Computed values

## CaNi3Sb2 [C2/m], (100) surface, 14.2 Å film
DFT-r2SCAN results
surface energy γ: 1.07 J m⁻²

## SrCaSi4 [I-4m2], (100) surface, 6.5 Å film
DFT-PBEsol results
surface energy γ: 0.92 J m⁻²

## Ag3Cu2 [R-3m], (11-20) surface, 11.1 Å film
r2SCAN+D4 results
surface energy γ: 1.33 J m⁻²

## CaRuCuSi2(100) surface [I-4m2], 9.9 Å thick
N12 results
remark: doubtful: it includes the strain energy of another functional's geometry
surface energy γ: 1.64 J m⁻²

## TaNiP [Pnma], (010) surface, 5.3 Å film
DFT-HSE06 results
remark: doubtful: it includes the strain energy of another functional's geometry
surface energy γ: 2.48 J m⁻²

## HfTa2Ge2(100) surface [P4/mbm], 3.5 Å thick
DFT-HSE06 results
remark: doubtful: it includes the strain energy of another functional's geometry
surface energy γ: 2.52 J m⁻²

## RuNi3Al4(110) surface [P4/mmm], 10.4 Å thick
HISS results
remark: doubtful: it includes the strain energy of another functional's geometry
surface energy γ: 2.05 J m⁻²

## Sn(110) surface [Pa-3], 8.5 Å thick
DFT (LDA) results
remark: doubtful: it includes the strain energy of another functional's geometry
surface energy γ: 0.51 J m⁻²
experiment: Sn (I41/amd): mean surface energy = 0.68 J/m² (at the melting point)

## Ti2RuNiGe2(110) surface [Pmn2_1], 9.7 Å thick
optPBE-vdW results
remark: doubtful: it includes the strain energy of another functional's geometry
surface energy γ: 1.86 J m⁻²

## Mn2Ga5 [P4/mbm], (100) surface, 13.0 Å film
DFT-HSE06 results
remark: doubtful: it includes the strain energy of another functional's geometry
surface energy γ: 0.82 J m⁻²

## Ca2AuGa(010) surface [Amm2], 6.1 Å thick
SevenNet-l3i5 (machine-learned potential) results
surface energy γ: 0.54 J m⁻²

## Pt5Cu [C2/m], (100) surface, 11.6 Å film
DFT-r2SCAN results
surface energy γ: 1.93 J m⁻²